Calculations on one H2 molecule in silicon-rich hydrogenated amorphous silicon nitride (SiN:H) with 13% H (modelled as Si52N56H16) (at one cell's bottleneck, in a ring of 7 Si and 6 N atoms, centred 1.87 Å from the nearest atom of the undisturbed glass, closest contact H to Si 1.97 Å, at the transition state) with r2SCAN+rVV10 (remark: the glass is a bond-switching model) yield a highest harmonic frequency of the guest (host atoms fixed) of 4140 cm⁻¹, a 2nd highest harmonic frequency from the guest-only partial Hessian of 1140 cm⁻¹, a harmonic vibrational frequency of the guest's 3rd highest mode with the glass atoms frozen of 740 cm⁻¹, a 4th highest harmonic normal-mode frequency of the gas species with the glass network fixed of 570 cm⁻¹ and a 5th highest harmonic normal-mode frequency of the gas species with the glass network fixed of 280 cm⁻¹.
Calculations on F diffusion along the coincidence interface of Rh(111) with N-terminated wurtzite AlN(000-1) (matched at 4:3 surface cells, rotated by 30°, AlN strained by -0.1% and -0.1%) with PBEsol (remark: the same calculation in r2SCAN missed its lab check; an idealized interface) yield an E_seg relative to the most stable bulk Rh site (negative = bound) of -1.87 eV.
Calculations on the reaction BH3* + Cl* → BH2* + HCl* on Ru(0001) precovered with 5.9 Cl per nm² (1.02 nm² cell) with optB88-vdW//rev-vdW-DF2 (remark: not checked against measurements) yield a Δ_rE for separately adsorbed species of 0.71 eV.
Calculations on SiHCl3 on Cl-precovered (7.2 Cl/nm²) Ru/Si-terminated CsCl-type RuSi(110) (A = 0.97 nm²) with rev-vdW-DF2 yield a maximum Cl-Si bond length within the adsorbate of 2.05 angstrom and an adsorbate Si–H bond length of 1.48 angstrom.
Calculations on the gas-phase dissociative electron attachment e⁻ + Y(OH)(OiPr)2 → Y(OiPr)2 + OH⁻ with B2GP-PLYP-D3(BJ)//ωB97X-D3(BJ) (remark: not checked against measurements) yield a thermochemical onset at 0 K of 3.48 eV.
Calculations on free-standing single layer of 1T-SnS2 with one adsorbed chromium atom with dielectric-dependent range-separated hybrid r2SCAN (remark: at one charge the adatom has sunk in, nearly as a split interstitial; such values missed their lab check) yield a trap level E_t − E_v (2+/+) of 0.92 eV, a trap depth E_c − E_t (2+/+) of 2.66 eV and an ε(+2/+1) − E_vac of -7.10 eV.
Calculations on Al0.75Sc0.25N with dual cation substitution by Mg (8.33%) and Si (8.33%) in the layered-hexagonal (h-BN-type) phase, layers held planar (0 GPa, Al28Sc12Si4Mg4N48 quasirandom supercell, single configuration) with r²SCAN (remark: not checked against measurements) yield a ΔE relative to wurtzite of 132.6 meV per formula unit.
With RPBE ΔSCF on r2SCAN+rVV10 geometries, we obtain for a surface Rh atom (bonded to 9 Rh, and to Cl and Mo of the adsorbate; 0.2 Å above the adsorbate-free surface's top heavy atom; one of 2 alike) beside intact adsorbed MoCl5 on bare (111)-oriented rhodium surface (surface coverage 1.01 nm⁻²) (remark: its lab check passed, but had no case like this; includes a rearrangement of the slab) a Rh 3d5/2 core-level binding energy relative to E_F (calibrated against one experimental peak) of 307.05 eV and a ΔE_B(Rh 3d5/2) relative to the substrate line of -0.17 eV.
With r2SCAN+rVV10 on rescaled r2SCAN geometries, we obtain for interstitial C in TiB2 in P6/mmm (under 1 bar each of CH4 and H2, if no compound forms) (remark: not checked against measurements) a common logarithm of the equilibrium C-to-host atom ratio in solid solution at 100 °C of -90.8, a common logarithm of the equilibrium C-to-host atom ratio in solid solution at 400 °C of -47.8 and a common logarithm of the equilibrium C-to-host atom ratio in solid solution at 800 °C of -27.6.
Calculations on gaseous AuF2 (name: gold difluoride) with G0W0@ωB97X-D3(BJ)//ωB97X-D3(BJ) (remark: not checked against measurements) yield a vertical ionization energy from occupied level 7 (counted from the HOMO, degenerate levels as one) of 14.1 eV, a vertical ionization energy from occupied level 8 (counted from the HOMO, degenerate levels as one) of 14.6 eV, a vertical ionization energy from occupied level 9 (counted from the HOMO, degenerate levels as one) of 14.7 eV, a vertical ionization energy from occupied level 10 (counted from the HOMO, degenerate levels as one) of 14.9 eV, a vertical ionization energy from occupied level 11 (counted from the HOMO, degenerate levels as one) of 15.5 eV and a vertical ionization energy from occupied level 12 (counted from the HOMO, degenerate levels as one) of 16.4 eV.
Calculations on [TaO(C9H6NO)(OH)3]⁻(aq) (octahedral, singlet, ligand bound by 1 phenolic O and 1 ring N; ligand, in any protonation state: 8-hydroxyquinolinate) with B3LYP-D4/C-PCM with 12 explicit outer waters yield a mean bond length from Ta to the ligand's phenolic O of 2.101 angstrom, an average distance from tantalum to the nitrogen donor in the ligand's ring of 2.409 angstrom, a mean Ta–oxo bond distance of 1.836 angstrom, an average Ta–O distance to the hydroxo ligands of 1.981 angstrom, a number of H-bonds donated by the solute to the outer waters of 3 and a total number of HBs accepted from the outer solvating waters of 6.
With DD-r2SCAN, we obtain for Lu on Hf's site next to Nb on Hf's site in monoclinic HfO2 in P21/c (in its lowest form at each charge) (remark: not checked against measurements) a trap level E_t − E_v (+/0) of 0.77 eV, a ∂(ε(+1/0) − E_VBM)/∂P of 1 meV/GPa and a pressure coefficient of the energy separation from the (+1/0) level up to the CBM of 7 meV/GPa.
Calculations on one impact of a neutral 15 eV Ar atom on rearranged amorphous Al2O3 with F (incident along the normal, aimed at a point 0.1 Å from the middle of the widest gap between the top atoms, trajectory axis 0.39 Å from Al sitting 1.4 Å below the top and 1.55 Å from O sitting 0.9 Å below the top, slab temperature 0 K) with r2SCAN molecular dynamics (remark: one trajectory, not a mean; a learned potential made the glass) yield an Ar projectile depth at deepest penetration (from the topmost host atom, positive downward) of 0.00 angstrom, a projectile–Al distance of closest approach of 1.63 angstrom, a projectile–F distance of closest approach of 2.38 angstrom, a projectile–O distance of closest approach of 2.07 angstrom, a largest recoil energy imparted to any one aluminum atom of the target of 3.76 eV and a largest recoil energy imparted to any one oxygen atom of the target of 3.90 eV.
Calculations on Sn on S's site in Ge4SeS3 in P-1 (an ordered alloy, on the 2i site with 3 Ge neighbours at a mean 2.43 Å) with r2SCAN+rVV10 with HSE06 band edges yield a trap level E_t − E_v (+/0) of 0.32 eV and a trap depth E_c − E_t (+/0) of 1.30 eV.
With rev-vdW-DF2, we obtain for the reaction Pt(CH3)3Cp(g) + 2 HCHO(g) → Pt(s) + 4 C2H2(g) + 2 CO(g) + 5 H2(g) (remark: this method missed its lab check, putting depositions too far uphill) an E_elec(products) − E_elec(reactants) of 9.50 eV, a ΔG at 200 °C with each gas at 1 bar of 3.08 eV, a ΔG at 300 °C with each gas at 1 bar of 2.00 eV and a ΔG at 400 °C with each gas at 1 bar of 0.91 eV.
Calculations on the reaction N-SiH2(NEt2)* + NH2 → N-SiH2(NEtCHMe)* + NH3 (hydrogen abstraction by a radical; following N-H* + SiH2(NEt2)2 → N-SiH2(NEt2)* + HNEt2; the grafted Si is bonded to one NH of the surface) on β-Si3N4(0001) with respective NH2 and NH surface densities of 6.0 and 6.0 nm⁻² (simulation cell of area 1.50 nm²) with transition-state theory on HSE06-D3(BJ)//r2SCAN+rVV10 (remark: not checked against measurements) yield a base-10 logarithm of the forward reaction rate (s⁻¹ per vacant site) for the gaseous reactant at 1 Torr and 100 °C of 4.0, a base-10 logarithm of the forward reaction rate (s⁻¹ per vacant site) for the gaseous reactant at 1 Torr and 200 °C of 4.0, a base-10 logarithm of the forward reaction rate (s⁻¹ per vacant site) for the gaseous reactant at 1 Torr and 300 °C of 4.0 and a base-10 logarithm of the forward reaction rate (s⁻¹ per vacant site) for the gaseous reactant at 1 Torr and 400 °C of 4.0.
With r2SCAN+rVV10, we obtain for a wurtzite-type Zn0.67Mg0.33O(0001) capacitor with N-terminated VN(111) electrodes at zero bias (film thickness 8 cation layers, ordered zigzag chains of the minor cation, B1-VN constrained to the film's in-plane lattice, abrupt junctions, one domain, polarization towards the junction considered) (remark: not checked against measurements; an electrode reconstructed) an areal number density of film Zn to electrode V contacts of 3.7 per nm², a minimum d(Zn–V) across the interface (film Zn, electrode V) of 2.87 angstrom, an interatomic distance averaged over Zn(film)···V(electrode) contacts of 2.87 angstrom, an areal number density of film Mg to electrode V contacts of 7.3 per nm², a minimum d(Mg–V) across the interface (film Mg, electrode V) of 3.11 angstrom and an interatomic distance averaged over Mg(film)···V(electrode) contacts of 3.29 angstrom.
Calculations on the reaction SiH4(g) → SiH3* + H* (dissociative adsorption) at two atoms of one trimer (bare As and bare As) on clean GaAs(111)B-2×2 (1.66 nm² cell) with RPBE//r2SCAN+rVV10 (remark: r2SCAN+rVV10 missed its lab check on barriers; a lower path may exist; other bonds change too) yield a reverse reaction barrier of 0.34 eV.
Calculations on the elementary step SiH2I2* → SiH2I* + I* on the Si-precovered (15.8 per nm²) Si-terminated PtSi(011) surface, axes b < a < c (A = 1.58 nm²) with optB88-vdW//rev-vdW-DF2 (remark: not checked against measurements; the surface itself rearranges; the layer rearranges into a lower form than its reference; the search may have missed a lower arrangement of the layer) yield a Δ_rE for separately adsorbed species of -1.55 eV.
Calculations on the gas-phase abstraction Mo((CH3)3CN)2Cl2 + CH3 → Mo((CH3)3CN)2Cl + CH3Cl with ωB97M-V//ωB97X-D3(BJ) (remark: this method missed its lab check on activation energies) yield a 298 K activation enthalpy for the doublet channel measured from the separated-reactant asymptote of 87.3 kJ/mol.
Calculations on the reaction Ir(MeCp)(chd)* → Ir(cyclo[C(CH2)CHCHCHCH])(chd)* + H* on Ir(211) precovered with 1.6 (MeCp) per nm² (1.82 nm² cell, chd: 1,3-cyclohexadiene) with optB88-vdW//rev-vdW-DF2 (remark: the same calculation in rev-vdW-DF2 missed its lab check on clean surfaces' barriers) yield an E_TS − E(gas-phase reactant) of -2.15 eV and a transition-state energy relative to that on the clean surface, both referenced to the gas phase of 1.06 eV.
Calculations on interstitial H near the Al2O3–InP(001) interface (In-terminated InP) (9.1 Å into the InP from interface 1, the upper cation-terminated (001) face of InP against Al2O3, bonded to 1 P at charge +1, bonded to 1 In at charge -1) with TASK (remark: one site in one model; shallow levels aren't counted; its depth differs with its charge) yield a q(E_F = E_VBM), InP of 1 e and a stable charge state at the CBM of InP of -1 e.
Calculations on a Hf atom (bonded to 4 F, and to 2 O of the surface) of intact adsorbed HfF4 on amorphous SiO2 with 2.1 OSiMe3 and 2.1 OH per nm² (coverage 0.69 per nm²) with PBEsol ΔSCF on r2SCAN+rVV10 geometries (remark: its lab check passed, but had no case like this; one small patch, and a learned potential made the glass; the surface is metastable, as it has a lower form; its calibration, in a metal, may not carry over; less sure for a transition metal in a compound) yield a BE(Hf 4f7/2) relative to E_vac of the surface prior to adsorption (single-line experimental calibration) of 22.10 eV.
Calculations on an In atom (neighbours O at 2.07, 2.09, 2.15, 2.25, 2.30, 2.35 and 2.50 Å; nearest metal Ga at 3.00 Å) in amorphous In-Ga-Zn oxide (In:Ga:Zn = 1:4:1) (defect-free, quenched sample 5) with r²SCAN (remark: not checked against measurements; a learned potential made the glass) yield an initial-state In 1s binding energy relative to the average for indium in the defect-free film of -0.50 eV.